{"formula": "Sn3GeS4Se4", "sg": "Pm", "case": "sheet, 1 layer", "xc": "HSE06+D3", "VBM depth below vacuum [eV]": 6.47}
{"formula": "monoclinic Rb2ZnAsH", "sg": "P21/m", "case": "neutral vacant H site (VH), 30 atoms/cell", "xc": "HSE06", "remark": "doubtful", "calculated widest DOS gap near the Fermi level EF [eV]": 0.797}
{"formula": "cubic MgRhSb(110)", "sg": "F-43m", "case": "8.7 Å thick film", "xc": "r²SCAN", "density of states N(E) averaged over approximately EF ± 0.2 eV [states/eV per atom]": 0.535}
{"formula": "monoclinic In4Al3As6Sb", "sg": "Cm", "xc": "HSE06", "calculated widest DOS gap near the Fermi level EF [eV]": 0.835, "calculated HOMO-LUMO gap [eV]": 0.835}